First-principles data

[DD-PBE0] interstitial H in amorphous InGaZnO4 of low density (5.24 g/cm³) (remark: a learned potential made the glass; not checked against measurements): σ_sites of the minimum single-hop proton hopping barrier to another O, q = +1 = 0.31 eV